Simulation summary

We ran optB88-vdW on CaMgAgInSe4 (space group I-4) and found that its E_mix (ref. Mg2AgInSe4 and Ca2AgInSe4, both I-42m) is -3.187 meV/atom.